First-principles data

With PBEsol, we obtain for the band of the Si-H stretch of SiH bonded to three Si (4 modes per cell) at the reacting site after the step Si-H* + MoO2Cl2 → Si-MoO2Cl* + HCl on Si(110) slab with a single H atom adsorbed on every top-layer atom (1.3 nm² surface cell) (remark: not checked against measurements; a dipole slope is far from the other methods'; the product may have lower forms; rough, from few k-points) an absolute IR intensity A per cell (E ∥ surface, both directions summed) of 89 km/mol.
Calculations on the band of the O-H stretch of hydrogen-bonded OH bonded to Si (the higher in wavenumber of 2 such; one mode per cell) at the reacting site after the step O-H* + SiMe2(NMe2)2 → O-SiMe(NMe2)2* + CH4 on α-cristobalite SiO2(101) slab bearing 4.9 single silanols (≡Si-OH) per square nanometer of surface (1.6 nm² surface cell) with r2SCAN+rVV10 (remark: not checked against measurements; the product may have lower forms) yield an IR intensity per cell with the field normal to the surface of 1.1 km/mol.
Calculations on the band of the bend of SiH bonded to two Ge (the higher in wavenumber of 2 such; one mode per cell) at the reacting site after the step H* + H* → H2(g) (with both atoms from the first of two neighbouring top atoms that aren't dimerised (SiH-H and SiH-H); each site atom also has an outer H) on H-covered Ge(001)-2×1, with its top layer of Si (2.6 nm² surface cell) with PBEsol (remark: not checked against measurements; the product may have lower forms) yield an IR intensity per cell with the field normal to the surface of 0.0 km/mol.
With PBEsol, we obtain for the band of the bend of OH bonded to two Zr (the lower in wavenumber of 2 such; one mode per cell) at the reacting site before the step O-H* + MoO2Cl2 → O-MoO2Cl* + HCl on hydroxylated (-111) surface of monoclinic ZrO2 with 4.5 bridging OH groups per nm² (1.3 nm² surface cell) (remark: not checked against measurements) an IR intensity per cell with the field normal to the surface of 39 km/mol.
Calculations on the band of the C-H stretch of CH3 bonded to N (the 2nd highest in wavenumber of 3 such; 3 modes per cell) at the reacting site after the step N-H* + SiMe2(NMe2)2 → N-SiMe(NMe2)2* + CH4 on NH2/NH-terminated β-Si3N4(0001) (6.0 NH2 nm⁻², 6.0 NH nm⁻²) (1.5 nm² surface cell) with PBEsol (remark: not checked against measurements; the product may have lower forms) yield an IR intensity per cell with the field normal to the surface of 17 km/mol.
Calculations on the band of the symmetric C-H stretch of CH3 bonded to N (6 modes per cell) at the reacting site after the step Si-H* + Hf(NMe2)4 → Si-Hf(NMe2)3* + HNMe2 on H-saturated Si0.5Ge0.5(100)-(2×1) with one H per dimerized surface atom (1.2 nm² surface cell) with PBEsol (remark: not checked against measurements; one random arrangement of the alloy; the product may have lower forms) yield an IR intensity per cell with the field normal to the surface of 57 km/mol.
With r2SCAN+rVV10, we obtain for the band of the symmetric C-H stretch of CH3 bonded to Si (3 modes per cell) at the reacting site after the step O-H* + SiMe3(NMe2) → O-SiMe3* + HNMe2 on hydroxylated wz-ZnO(0001) with 5.6 OH per nm² in bridging positions (1.1 nm² surface cell) (remark: not checked against measurements; the slab has an unscreened polarization field; the product may have lower forms) an IR intensity per cell with the field normal to the surface of 3.5 km/mol.
With rev-vdW-DF2, we obtain for the band of the N-H stretch of hydrogen-bonded NH3 bonded to Al (the higher in wavenumber of 2 such; 3 modes per cell) on (3 NH2 + NH3)/AlN(0001) with one adsorbate atop every surface Al (1.0 nm² surface cell) (remark: not checked against measurements; the slab has an unscreened polarization field) an IR intensity per cell with the field normal to the surface of 0.5 km/mol.
Calculations on the band of the Si-H stretch of SiH3 bonded to Si (one mode per cell) at the reacting site after the step SiH4(g) → SiH3* + H* (at the two atoms of one dimer (bare Si and bare Si)) on clean Si0.75Ge0.25(001)-2×1 (2.4 nm² surface cell) with r2SCAN+rVV10 (remark: not checked against measurements; this method's intensities are noisy on Si and Ge, and weak ones by twofold or more; the product may have lower forms) yield an IR intensity per cell with the field normal to the surface of 25 km/mol.
With PBEsol, we obtain for the band of the S-H stretch of SH bonded to Zn (mixed with the S-H stretch of SH2 bonded to Zn; the higher in wavenumber of 2 such; one mode per cell) on ZnS(110) (B3 structure) with a partially dissociated H2S layer (1:1 with surface Zn, one-third present as SH + H) (1.2 nm² surface cell) (remark: not checked against measurements; rough, from few k-points) an absolute IR intensity A per cell (E ∥ surface, both directions summed) of 13 km/mol.
Calculations on the band of the skeletal bend at N bonded to two C, Hf and Si (mixed with the skeletal bend at Si bonded to two C, N and O; one mode per cell) at the reacting site after the step O-H* + SiMe2(NMe2)2 → O-SiMe2(NMe2)* + HNMe2 on hydroxylated monoclinic HfO2(-111), with 2.3 terminal OH and 2.3 bridging OH per nm² (1.3 nm² cell) with PBEsol (remark: not checked against measurements; the product may have lower forms; rough, from few k-points) yield an absolute IR intensity A per cell (E ∥ surface, both directions summed) of 3.4 km/mol.
With r2SCAN+rVV10, we obtain for the band of the antisymmetric C-H stretch of CH3 bonded to C (4 modes per cell) at the reacting site after the step O-H* + Hf(MeCp)2Me(OMe) → O-Hf(MeCp)2(OMe)* + CH4 on α-Al2O3(0001) (hydroxylated, bridging OH: 15.3 nm⁻²) (1.4 nm² surface cell) (remark: not checked against measurements; the product may have lower forms) an IR intensity per cell with the field normal to the surface of 30 km/mol.